Calculated properties

crystal & symmetry & theory & formation energy per atom [eV/atom] \\
\hline
Li4FeRuO6 & #5 & r2SCAN+U & -1.9 \\
Cs2AuF6 & #12 & DFT (r2SCAN) & -2.1 \\